Calculated properties

compound	symmetry	method	bulk modulus [GPa]
Zn2Ge2Bi3As	C2, monoclinic	HSE06	48
MgPbS2	C2/m, monoclinic	PBEsol	65
MgCdSSe	P4/mmm	PBEsol	76
Rb4HIBr2	P2/m, monoclinic	HSE06	11
Ta4Nb4Ni3Pd	I4mm	PBEsol	208
NaAuI2	P6_3/mmc, hexagonal	PBEsol	10
CaTiGa	P4/nmm, tetragonal	PET-MAD-S 1.6 (machine-learned potential)	64
Na4GaI5	C2/m	PBEsol	18
TiV3Mo2Ru2N4	C2, monoclinic	PET-MAD-S 1.6 (machine-learned potential)	237
In4Al2As3Bi3	P3m1, trigonal	PBEsol	45
CsSnGaCl6	P312, trigonal	PBEsol	15
Cr5MoSi2	P-4m2	PBEsol	264